[HSE06+D3(BJ)] Zr2HfS3Te3 (space group No. 8): density of states within about 0.2 eV of the Fermi level = 0.125 states/eV per atom
[r2SCAN] ZrSc4O4 (space group No. 87): density of states within about 0.2 eV of the Fermi level = 0.438 states/eV per atom
[MS0] V2Cr3 (space group I4/mmm), +1% biaxial strain in the (110) plane: density of states within about 0.2 eV of the Fermi level = 0.667 states/eV per atom, energy relative to the unstrained cell = 2.528 meV/atom, mean in-plane stress, positive in tension = 3.265 GPa
[GFN1-xTB (tight binding)] PbSi7 (space group No. 8): density of states within about 0.2 eV of the Fermi level = 0.140 states/eV per atom
[r2SCAN] RuIr3 (space group Cmmm): density of states within about 0.2 eV of the Fermi level = 0.860 states/eV per atom, mean Fermi velocity = 6.801 10⁵ m/s, Drude plasma energy (mean over directions) = 9.917 eV, resistivity times mean free path, ρλ (mean over directions) = 4.035 10⁻¹⁶ Ω m², energy relative to the I4/mmm structure = 6.40 meV/atom
[PBEsol+D3(BJ)] Cu2AgSbTe4 (space group No. 121): density of states within about 0.2 eV of the Fermi level = 0.282 states/eV per atom
[r2SCAN] Ti5Zr (space group P-62m): density of states within about 0.2 eV of the Fermi level = 1.006 states/eV per atom
[LDA] AgTiHf (space group No. 129): density of states within about 0.2 eV of the Fermi level = 0.518 states/eV per atom
[vdW-DF2] Cu4NbIn (space group No. 216) (remark: doubtful: a missing or small moment may come from starting with too little spin, or none): density of states within about 0.2 eV of the Fermi level = 1.215 states/eV per atom, largest spin moment on one atom = 0.000 μB
[MS2] Nb2Si (space group No. 140): density of states within about 0.2 eV of the Fermi level = 0.661 states/eV per atom
[LDA] RuB2-type OsB2, at 6 GPa: density of states within about 0.2 eV of the Fermi level = 0.206 states/eV per atom
[r2SCAN+rVV10] Zn2AgZr3 (space group No. 123), +1.6% biaxial strain in the (001) plane: density of states within about 0.2 eV of the Fermi level = 0.676 states/eV per atom, energy relative to the unstrained cell = 2.582 meV/atom, mean in-plane stress, positive in tension = 1.226 GPa
[r2SCAN] Co (space group R-3m): density of states within about 0.2 eV of the Fermi level = 0.830 states/eV per atom, mean Fermi velocity = 3.704 10⁵ m/s, spin polarisation near the Fermi level = -69.29 %, largest spin moment on one atom = 1.882 μB [observed: Co (phase not stated): ordered moment 1.71 μB (for Co, net of 3d and 4s parts, neutron diffraction)]
[HSE06] Hf2PdIn (space group P4/mmm), on the lattice of Hf2CuIn: density of states within about 0.2 eV of the Fermi level = 0.767 states/eV per atom, mean Fermi velocity = 3.925 10⁵ m/s
[r2SCAN] LaAuGa2 (space group R-3m), +1.5% biaxial strain in the (0001) plane: density of states within about 0.2 eV of the Fermi level = 0.415 states/eV per atom, mean Fermi velocity = 6.148 10⁵ m/s, energy relative to the unstrained cell = 5.084 meV/atom, mean in-plane stress, positive in tension = 2.475 GPa
[OFR2] SnAl7Ba2 (space group No. 115): density of states within about 0.2 eV of the Fermi level = 0.246 states/eV per atom
[PBEsol] ordered InP0.25Sb0.75 (space group No. 160), -4.5% biaxial strain in the (0001) plane: density of states within about 0.2 eV of the Fermi level = 0.068 states/eV per atom, energy relative to the unstrained cell = 41.38 meV/atom, mean in-plane stress, positive in tension = -4.791 GPa
[WC] PdTe5 (space group No. 10): density of states within about 0.2 eV of the Fermi level = 0.438 states/eV per atom
[PBEsol] rock-salt TiC (space group No. 225), +1% uniaxial strain along [111]: density of states within about 0.2 eV of the Fermi level = 0.150 states/eV per atom, mean Fermi velocity = 5.480 10⁵ m/s, energy relative to the unstrained cell = 1.236 meV/atom, uniaxial stress, positive in tension = 4.130 GPa
[LDA] rock-salt TaC: density of states within about 0.2 eV of the Fermi level = 0.305 states/eV per atom, mean Fermi velocity = 9.650 10⁵ m/s
[rev-vdW-DF2] orthorhombic CrB: density of states within about 0.2 eV of the Fermi level = 0.684 states/eV per atom, mean Fermi velocity = 3.310 10⁵ m/s
[LDA] PtRu2Ta (space group No. 119): density of states within about 0.2 eV of the Fermi level = 0.646 states/eV per atom, mean Fermi velocity = 4.052 10⁵ m/s
[LDA] Rh3MgB (space group No. 221): density of states within about 0.2 eV of the Fermi level = 0.741 states/eV per atom, shear modulus (Hill average) = 112.9 GPa, Young's modulus (Hill average) = 287.8 GPa, elastic constant C11 = 449.9 GPa, elastic constant C12 = 94.29 GPa, elastic constant C44 = 82.60 GPa
[r2SCAN+SOC] Mo2W2Ta (space group No. 139): density of states within about 0.2 eV of the Fermi level = 0.324 states/eV per atom